When the reaction [C5H7O2]* + Ru(C6H6)(chd) → [C5H7O2]Ru(C6H6)* + chd (Ru(C6H6)(chd) = (benzene)(1,3-cyclohexadiene)ruthenium) at a full inhibitor layer of acetylacetone (enol) (bound by Hacac + NH2* → C5H7O2* + NH3; 3.4 per nm²), less one molecule per cell, on amorphous Si3N4 with 4.3 NH2 and 4.3 NH per nm² (1.16 nm² cell, gas at 10 Pa) is calculated with transition-state theory on r2SCAN+rVV10 (remark: not checked against measurements; from a constrained structure, not a true saddle; its edge-sharing tetrahedra may be unusually reactive; one patch of a glass that a learned potential made; the slab has a lower form; the true top may be higher; with estimated vibrations), the log10 of the net rate per site in s⁻¹, ignoring competing reactions (150 °C) is -25.3, the log10 of the net rate per site in s⁻¹, ignoring competing reactions (250 °C) is -20.6 and the log10 of the net rate per site in s⁻¹, ignoring competing reactions (350 °C) is -17.4.
We ran one-shot HSE06 on r2SCAN+rVV10 orbitals and geometries on a slab model of the orthorhombic Pca21 HfO2 (010) surface (free-standing, 12 cation layers) (polar axis c, bare) (remark: not checked against measurements) and found that its surface energy (mean of both faces) is 1.93 J/m², its energy relative to the bulk monoclinic (P21/c) phase is 336.4 meV per cation and its energy of the crystal that it was cut from relative to the bulk monoclinic (P21/c) phase is 71.9 meV per cation.
We ran harmonic transition-state theory on RPBE//rev-vdW-DF2 on the reaction BH2Br* → BH2* + Br* on Mo(111) (remark: no saddle, as the path falls straight to the products; a reactant or product has no intact minimum) and found that its log10 of the backward rate constant in s⁻¹ (300 °C, per site at unit coverages) is -1.8.
We ran r2SCAN+rVV10 on the HCl/anatase TiO2(001) adsorption system with a bare substrate (coverage 0.78 per nm², intact) (remark: the real surface's reconstruction is left out; at best metastable, as a reacted form is lower in r2SCAN+rVV10; a bond of the surface opens) and found that its deformation energy of the surface is 0.31 eV, its deformation energy of the adsorbate is 0.00 eV, its interaction energy of the deformed adsorbate and surface is -0.74 eV, its nonlocal dispersion term of the adsorption energy is -0.09 eV, its zero-point energy change on adsorption is 0.07 eV and its highest harmonic wavenumber of the adsorbate is 2850 cm-1.